DFT results

ordered Hf0.5Zr0.5O2 (No. 65), In(Zr) by DD-RSH-CAM (remark: a lower state may be missing; the carriers may be the host's own; a charge may not be stable; a further charge may be stable; this method missed its lab check) → most positive stable charge state 1 e
amorphous In-Ga-Zn oxide (In:Ga:Zn = 3:1:2), 12 non-hydroxyl O atoms (those within 4 Å of the defect) at interstitial H (charge -1; as a hydroxyl; nearest metals In at 2.6 Å, In at 2.6 Å, Ga at 2.7 Å, Zn at 2.8 Å and In at 3.1 Å) by DFT (r2SCAN) (remark: not checked against measurements; a learned potential made the glass; it may ionize in a larger cell; metals trap two of the electrons, and in HSE06 such forms are almost never as stable as charge +1; without the cell's charged background, about 0.2 eV higher per unit of positive charge) → mean initial-state chemical shift in O 1s binding energy with respect to the same sites in the defect-free host -0.18 eV